{"formula": "orthorhombic Si2Te", "sg": "Cmcm, No. 63", "xc": "r2SCAN+rVV10", "net magnetic moment μ [μB per atom]": 0.00}
{"formula": "BiNbO3", "sg": "P21", "xc": "r2SCAN+rVV10", "ΔHf [eV/atom]": -2.27}
{"formula": "monoclinic Cr2Y2S5", "sg": "P2/c, No. 13", "xc": "r2SCAN+rVV10", "net magnetic moment μ [μB per atom]": 0.00}
{"formula": "hexagonal FeCoF6", "sg": "P6/m, No. 175", "xc": "r2SCAN+U", "volume [A^3/atom]": 15.3}